Task: estimate the HSE result for tetragonal ordered KAl₀.₅In₀.₅Te₂ (I4̄2m, #121).
Answer: heat of formation -0.88 eV/atom

Q: What does optB88-vdW give for PdPt3Te4 (C2/m) (remark: doubtful: it includes the strain energy of another functional's geometry)?
A: The heat of formation is -0.18 eV/atom.